Calculated properties

Q: What does DFT (PBEsol) give for Si₂TaTi [No. 187] (uniaxial [001] strain of +2.4%, laterally clamped) (remark: without LO-TO splitting)?
A: The highest zone-center phonon is 405 cm-1.

Task: estimate the r2SCAN+D3(BJ) result for ordered In₀.₅Ga₀.₅Se [No. 160] (remark: without LO-TO splitting).
Answer: highest zone-center phonon 274 cm-1

Q: What does MACE-MPA-0 (machine-learned potential) give for ordered Sc₀.₅In₀.₅N [No. 156] (remark: without LO-TO splitting)?
A: The highest zone-center phonon is 509 cm-1.

Task: estimate the PET-OMAD-S+D3(BJ) (machine-learned potential) result for Mo₂S₇TeW₂ [No. 156] (remark: without LO-TO splitting).
Answer: highest zone-center phonon 459 cm-1